With r²SCAN, we obtain for a neutral Ni monovacancy in η-TiNi3 (Ni-rich) a ΔE_f of 1.94 eV. With r²SCAN, we obtain for a neutral O monovacancy in indium orthotantalate (Pbcn) (O-rich) a ΔE_f of 4.62 eV.